C₃H₆N₈O [#14] (at 1 GPa) was studied in PET-OMat-S+D3(BJ) (machine-learned potential) (remark: without LO-TO splitting), where its highest phonon wavenumber at q = 0 (without LO–TO splitting) equals 3296 cm⁻¹.
Within r²SCAN, Nb₂Co₄Pt₃ [#164] (remark: doubtful; without LO-TO splitting) is found to have a highest phonon wavenumber at q = 0 (without LO–TO splitting) of 249 cm⁻¹.
Within GGA-PBEsol, Sn₃Si₂GeN₈ [#8] (at 2.5 GPa) (remark: without LO-TO splitting) is found to have a highest phonon wavenumber at q = 0 (without LO–TO splitting) of 876 cm⁻¹.
Sr3ZrFe2O9 [P4/mmm] was studied in SevenNet-l3i5 (machine-learned potential) (remark: without LO-TO splitting), where its highest phonon wavenumber at q = 0 (without LO–TO splitting) equals 648 cm⁻¹.
Within LDA, PbNbF₆ [#225] (remark: without LO-TO splitting) is found to have a highest phonon wavenumber at q = 0 (without LO–TO splitting) of 629 cm⁻¹.
Li₂ZnTi₃O₈ [#198] (+1.6% biaxial strain in the (001) plane, other dimensions held) was studied in GGA-PBEsol (remark: without LO-TO splitting), where its highest phonon wavenumber at q = 0 (without LO–TO splitting) equals 704 cm⁻¹.
TiIrRhGa [#119] was studied in PET-MAD-S 1.6 (machine-learned potential) (remark: without LO-TO splitting), where its highest phonon wavenumber at q = 0 (without LO–TO splitting) equals 260 cm⁻¹.
Within GGA-PBEsol, CaCoAuSi₂ [#119] (remark: without LO-TO splitting) is found to have a highest phonon wavenumber at q = 0 (without LO–TO splitting) of 411 cm⁻¹.